Task: estimate the DFT (PBEsol) result for neutral hydrogen at an interstitial site in cadmium hafnate (CdHfO3) (#8) (30-atom cell, from the pure elements) (remark: doubtful: it includes the strain energy of another functional's geometry).
Answer: E_f 1.0 eV